{"compound": "am-InGaZnO₄", "system": "In atom (neighbours O at 2.08, 2.08, 2.09, 2.12 and 2.28 Å; nearest metal Ga at 3.00 Å; 2.53 Å from the defect) at an O vacancy holding two H (charge +1; as two H on metals; the missing O was bonded to 3 In and 1 Zn; nearest metals Zn at 1.7 Å, In at 2.3 Å, In at 2.3 Å, In at 2.5 Å and Zn at 3.0 Å)", "method": "HSE06 on r2SCAN geometries", "remark": "a learned potential made the glass; the structure isn't a minimum in HSE06; this form is never the stable one in HSE06", "s-orbital spin population in the atom's PAW sphere [electrons]": -0.001, "p spin population ρ_p inside the atom's PAW sphere [electrons]": 0.000, "d spin density integrated over the atom's PAW sphere [electrons]": 0.001}